Simulation summary

[HSE06 with independent particles, at long wavelengths] CeNi(BO3)2 (R-3), wavelength: 589: long-wave refractive index by independent particles on HSE06's bands = 1.96, long-wave birefringence by independent particles on HSE06's bands = 0.068